formula & system & theory & remark & I_IR per cell (E ⊥ surface) [km/mol] \\
\hline
α-cristobalite SiO2(101) with a single-silanol density of 4.9 nm⁻² & band of the O-H stretch of weakly hydrogen-bonded OH bonded to Si (the higher in wavenumber of 2 such; 2 modes per cell) at the reacting site after the step O-Ru(C5H5)* + HCOOH → O-Ru(O2CH)* + CpH (earlier: RuCp2 binds at O-H and loses Cp as CpH), cell area 1.6 nm² & DFT-PBEsol & not checked against measurements; the product may have lower forms & 24 \\